Computed values

rev-vdW-DF2 predicts that solid Zn4(C4H10NO)4(Me)4 (C4H10NO has SMILES CCN([O-])CC) (molecular solid, P21/c, 4 f.u. per primitive cell) has a shortest intermolecular Zn-C contact of 3.84 Å.